Calculated properties

orthorhombic ordered Cd0.25Zn0.5Hg0.25S0.25Te0.75 (No. 38)
functional: rSCAN
remark: doubtful: it includes the strain energy of another functional's geometry
energy of mixing from CdHg3STe3 and CdZn3STe3 in the Amm2 structure: 13.13 meV/atom